Calculated properties

We ran r2SCAN on RhPTe [Pbca] and found that its mean Bader charge (Rh) is -0.07 e, its mean Bader charge (P) is -0.06 e and its mean Bader charge (Te) is 0.13 e.